MnNbO$_{4}$ [P$\bar{1}$, no. 2] was studied in r2SCAN+U, where its shear modulus G equals 76 GPa and its Young's modulus equals 198 GPa.
Within TASK, Li$_{2}$O$_{3}$Ti$_{2}$ [R$\bar{3}$m, no. 166] is found to have an excess of the minimum direct energy gap over E$_{g}$ (DFT, TASK functional) of 0.00 eV.
The (10-1) surface of TiTaO3N [P21] was studied in DFT (r2SCAN), where its surface energy σ equals 1.31 J/m^2.
Within DFT (r2SCAN), S$_{4}$SnTl$_{2}$Zn [I$\bar{4}$2m, no. 121] is found to have a ρ of 5.97 g/cc and a cohesive energy of 3.17 eV per atom.
Al$_{3}$LaO$_{7}$Sr [Cmm2, no. 35] was studied in DFT (r2SCAN), where its net magnetic moment μ equals 0.00 Bohr magnetons per atom.
Within TASK, BCPSi [R3m, no. 160] is found to have a theoretical electronic band gap of 1.15 eV.
InLiPdTi [F$\bar{4}$3m, no. 216] was studied in hybrid DFT (HSE06), where its theoretical electronic band gap equals 0.83 eV.
In$_{9}$Ni$_{4}$Sm$_{11}$ [Cmmm, no. 65] was studied in r2SCAN+rVV10, from the Fermi surface, where its mean plasma frequency equals 2.35 eV.
ScSiS [P3m1] was studied in DFT-PBEsol, where its volume per atom equals 18.1 Å³ per atom.
Within hybrid DFT (HSE06), Li2ThAs2 [P-3m1] is found to have a HSE06 hole complexity factor of 1.1, a hole mass m$_{h}$ along the lowest-mass direction with the HSE06 hybrid functional of 0.36 m0, a HSE06 hole effective mass along the heaviest direction of 1.43 m0, a minimum vertical separation between the two highest valence bands near the VBM (HSE06) of 0.13 eV, an assured valence-band Fermi surface complexity factor N$_{v}$*K* from HSE06 of 1.1 and an assured DOS mass m$_{d}$* for holes from HSE06 of 0.49 m0.
Y3GaN2 [P63/mmc] was studied in r2SCAN, from the Fermi surface, where its mean plasma frequency equals 3.68 eV.
ordered ZnSe$_{0.75}$S$_{0.25}$ [P$\bar{4}$3m, no. 215] was studied in r2SCANh (remark: without LO-TO splitting), where its maximum zone-center phonon frequency (no LO-TO splitting) equals 287 1/cm.